DFT results

According to HSE03, sphalerite ZnSe has a calculated E_g of 2.23 eV. Measurements on it find a band gap of 2.58 eV (sphalerite, at Γ).
According to r2SCAN meta-GGA, LuS (space group Fm-3m, No. 225) (same cell size and shape as ScS) has a calculated E_g of 0.00 eV.
According to DFT (PBE), zinc-blende ZnS (space group F-43m) (+2% biaxial strain in the (001) plane, other dimensions held) has a calculated E_g of 1.81 eV. In experiments on ZnS (sphalerite, F-43m), the band gap is 3.8 eV (p-type).
At the DFT-LDA level, Y3PbC (space group Pm-3m, No. 221) shows a calculated E_g of 0.00 eV.